formula  space group  case  theory  remark  result
indium gallium nitride (In5GaN6)  Cm  neutral N-site vacancy (VN) (site 5 of 6), 36-atom supercell  DFT-r2SCAN  -  avg. 1NN radial relaxation around the defect (+ outward, − inward) -0.003 Å; maximum host-atom displacement 0.308 Å
hafnium copper silicide (Hf3Cu4Si2)  P-62m  Ni atom occupying a Cu lattice site (NiCu) (12-fold site), 1-in-12 replacement  DFT-r2SCAN  -  substitution energy -0.5 eV
Mg2Zn8Se8TeS  C2  -  DFT-PBEsol  doubtful: it relaxed to a cell whose proportions differ from the given one's by over 8%  ΔHf -0.8 eV atom⁻¹
In3Ga3P2As4  P3m1  neutral In-site vacancy (VIn) (next to 1 As and 3 P), 48-atom supercell  DSH  doubtful: the moment doesn't fit the electron count, so bands are partly filled on this k-mesh  calculated width of the largest electronic gap close to EF 0.204 eV; calculated energy gap between occupied and unoccupied states 0.000 eV; net spin magnetic moment per cell 2 μ_B; maximum atom-resolved spin moment 0.356 μ_B